DFT results

Cm5Ru2O12 (C2/m) | HSE06 | calculated minimum direct energy gap: 1.71 eV
triclinic KFe₂O₄(O₂) (P-1) | HSE06 | calculated minimum direct energy gap: 1.96 eV
α-mercurous molybdate (C2/c) | r2SCAN+rVV10 | zz component of the Mo electric-field-gradient tensor in its principal axis system: -9.00 ×10²¹ V/m² | asymmetry parameter of the electric field gradient at Mo: 0.70 | magnitude of the Mo quadrupole coupling constant: 4.79 MHz | highest Mo NQR frequency: 1.33 MHz
Rb2CrBr6 (Fm-3m) | r2SCAN+U+rVV10 | intraband plasma frequency: 1.70 eV | Fermi-surface rms average of v_F: 2.13 ×10⁵ m/s | bulk resistivity × electron mean free path: 36.9 ×10⁻¹⁶ Ω m²
monoclinic SrDyF₅ (C2/c) | HSE06 (remark: 4f levels left out) | calculated minimum direct energy gap: 9.48 eV
cubic Na₃SbTe₃ (P2₁3) | r2SCAN+rVV10 | ∂E_g/∂p: -57.6 meV/GPa | calculated band-gap deformation potential dE_g/d ln V: 1.06 eV | calculated direct band gap deformation potential ∂E_g,dir/∂ln V: 1.17 eV | bulk modulus of elasticity: 18.4 GPa
cubic BaRhAs (P2₁3) | r2SCAN+rVV10 | As 4p orbital occupancy per atom: 4.0 | barycentre of the filled part of the As 4p band referenced to the Fermi energy: -3.33 eV
tetragonal Nb₅Ga₂As (I4/mcm) | r2SCAN | mean Bader basin volume V_Bader of Nb: 16.2 Å³ | mean Bader basin volume V_Bader of Ga: 16.3 Å³ | mean Bader basin volume V_Bader of As: 20.3 Å³
orthorhombic Y₂NiC₄ (Ibam) | r2SCAN | ⟨ε_2^inter⟩ (800–2500 nm): 20
Ti5Si (R32) | r2SCAN | spectral reflectance R(λ) at 450 nm: 61 % | spectral reflectance R(λ) at 550 nm: 56 % | spectral reflectance R(λ) at 633 nm: 58 % | spectral reflectance R(λ) at 650 nm: 58 %
monoclinic Na₂UTiTe₄ (P2/m) | r2SCAN+rVV10 | atomic volume: 29.6 A^3/atom
tetragonal Hf₂Zr₆Pd₃Ag (P4/mmm) | r2SCAN | bare Drude plasma energy: 3.79 eV | lowest unscreened intraband plasma energy over electric-field directions: 2.72 eV | lowest plasmon energy: 12.80 eV | −ε′/ε″ (633 nm): 0.14 | solar absorptance at zero transmittance: 39 % | T_vis of a 10 nm film: 18 %
monoclinic PdTiTe₂ (P2₁/c) | r2SCAN+rVV10 | Pd-4d N(E_F) per eV per Pd atom: 0.051 | Ti-3d N(E_F) per eV per Ti atom: 0.27 | Te-5s N(E_F) per eV per Te atom: 0.001 | Te-5p N(E_F) per eV per Te atom: 0.040
Y2Ni2Si2C (C2/m) | r2SCAN | mean Bader basin volume V_Bader of Y: 14.6 Å³ | mean Bader basin volume V_Bader of Ni: 13.9 Å³ | mean Bader basin volume V_Bader of Si: 19.0 Å³ | mean Bader basin volume V_Bader of C: 13.2 Å³
monoclinic DyFeGe₂O₇ (C2/m) | r2SCAN+U | splitting between the top valence band and the next same-spin band: 0.00 eV
orthorhombic YIr₂B₂ (Fddd) | r2SCAN | mean Bader basin volume V_Bader of Y: 14.9 Å³ | mean Bader basin volume V_Bader of Ir: 20.3 Å³ | mean Bader basin volume V_Bader of B: 8.7 Å³